{"compound": "α-cristobalite SiO₂(101) at a single-silanol coverage of 4.9 groups/nm²", "system": "etch step (*CH2)SiF3 + HF(g) + NH3(g) → *CH3 + NH3(g) + SiF4(g) (HF breaking the last Si-C back bond, with NH3 as the proton's relay), cell area 1.63 nm²", "method": "r²SCAN+rVV10", "remark": "not checked against measurements", "ΔE_rxn with reactants and products at infinite separation [eV]": -1.02, "reaction energy ΔE at the most favourable site found (isolated reactants to isolated products) [eV]": -1.07, "reaction energy from separated reactants to adsorbed products [eV]": -1.74, "ΔE for desorbing both volatile reaction products [eV]": 0.72}
{"compound": "β-Si₃N₄(0001) surface with 6.0 OH groups and 6.0 NH groups per nm²", "system": "etch step (*N)SiF3 + HF(g) + H2O(g) → *NH + H2O(g) + SiF4(g) (HF breaking the last Si-N back bond, with H2O as the proton's relay; once the site has reacted with 2 HF), cell area 1.50 nm²", "method": "HSE06-D3(BJ)//r²SCAN+rVV10", "remark": "not checked against measurements; the adsorbed state has already changed a bond; the reference surface relaxed to a lower form; the surface is metastable, as it has a lower form", "co-adsorption energy of the two reactant molecules (negative if bound) [eV]": -1.19}